First-principles data

[r²SCAN+rVV10] rhombohedral HgIn(01-12) deposited on tetragonal Nb3Si2(110): work of separation = 2.49 J/m², shortest distance across = 2.69 Å, contact potential = -0.576 eV